DFT results

formula  symmetry  method  bulk elastic modulus [GPa]
AcNi5  #191  r2SCAN meta-GGA  135
Cs2TeSe4  #12  r²SCAN+rVV10  19
Nb4SiC2  #63  r2SCAN meta-GGA  239
SrHf2N3  #164  r2SCAN meta-GGA  196
Li2CaMg2ON2  R-3m  r²SCAN+rVV10  106
Hf5GaGe3  #193  r2SCAN meta-GGA  139
MgZrO3  #161  r2SCAN meta-GGA  161